Computed values

gaseous Zn(allyl)2, name: bis(allyl)zinc by binary-encounter-Bethe (BEB) theory on G0W0 levels//ωB97X-D3(BJ) (remark: not checked against measurements) → E(σ_max) for electron-impact ionization 74 eV
amorphous 2:1:2 indium-gallium-zinc oxide, O atom (bonded to 1 In, 1 Ga and 1 Zn; to 1 In, 1 Ga and 2 Zn without the defect; 3.64 Å from the defect) at interstitial H (charge -1; as a hydroxyl; nearest metals Zn at 2.6 Å, Zn at 2.7 Å, In at 2.7 Å, Ga at 3.0 Å and Zn at 3.2 Å) by LAK on r2SCAN geometries (remark: such values missed their lab check; a learned potential made the glass; it may ionize in a larger cell; metals trap two of the electrons, and in HSE06 such forms are almost never as stable as charge +1; includes a lasting rearrangement of the glass) → ¹⁷O quadrupole coupling constant (C_Q) 4.73 MHz
monoclinic HfO2 (P21/c), Rh on Hf's site, charge -2, spin 1/2, about C1 symmetry, nucleus: O with 3 Hf at 2.10 to 2.21 Å and 1 Rh at 2.18 Å, 2.18 Å from the atom with the most spin by r2SCAN on HSE06 geometries → ¹⁷O C_Q -2.40 MHz, Voronoi spin population of the atom 0.011 electrons
vertically stacked bilayer of PtSSe over ZrS2 (PtSSe ordered S-Pt-Se from below) at the midway point between AbC AcB and AbC BaC stacking, stacking sequence read from the bottom up, capital letters denote anions, lattice-matched by strain by optB86b-vdW (remark: not checked against measurements) → potential step (top vacuum minus bottom vacuum) 659.2 mV